Computed values

compound; symmetry; case; theory; change in volume when sheared to 1.4% strain [%]; change in volume when sheared to 3.5% strain [%]; change in volume when sheared to 7% strain [%]; change in volume when sheared to 10.5% strain [%]; change in volume when sheared to 14% strain [%]; change in volume when sheared to 17.5% strain [%]
Al3Sc; Pm-3m; L1₂, (001) plane, [110] shear direction, other stresses zero; DFT (r2SCAN); 0.0; 0.1; 0.5; 1.2; 2.1; 3.3